Calculated properties

Crystal; Symmetry; Case; Method; Ionization potential [eV]
ZnFe2(SeO3)4; Pc; (010) face, top layer 2 O, then Se, from the bulk band edges; r2SCAN+U; 7.49
CuAlTeSe; Cc; (010) face, top layer AlTeSe, then Cu, from the bulk band edges; hybrid DFT (HSE06); 5.64
NiSi3P4; I-42m; (001) face, top layer a half layer of NiSi, then 2 P, from the bulk band edges; DFT (r2SCAN); 4.62
magnesium cadmium telluride Mg3CdTe4; P-4m2; (114) face, top layer Mg3CdTe4, then Mg3CdTe4, from the bulk band edges; r2SCAN+rVV10; 5.96
Ba2CaO2F2; I4/mmm; (101) surface, ending in F over Ba, from the bulk band edges; hybrid DFT (HSE06); 4.20
magnesium scandium oxide MgSc2O4; Fd-3m; (100) face, top layer a half layer of Mg, then Sc2O4, from the bulk band edges; DFT (r2SCAN); 6.16
Ca5GeSe6; C2/m; (111) face, top layer Ca2Se2, then CaGeSe2, from the bulk band edges; hybrid DFT (HSE06); 5.00
TlTaS3; Pnma; (101) surface, ending in S over Tl, from the bulk band edges; DFT (r2SCAN); 5.77
wollastonite-2M (CaSiO3); -; (001) face, top layer O, then Ca and SiO, from the bulk band edges; DFT (r2SCAN); 6.56
potassium tin oxide K2Sn2O3; I2_13; (110) face, top layer a half layer of O, then O and K2Sn2, from the bulk band edges; DFT (r2SCAN); 3.73
Sr2V2O7; C2/m; (11-1) surface, ending in 2 O over V, from the bulk band edges; hybrid DFT (HSE06); 8.12
Gd2Zn(SO4)2(TeO3)2; P-1; (001) face, top layer Gd, then O, from the bulk band edges; hybrid DFT (HSE06); 8.45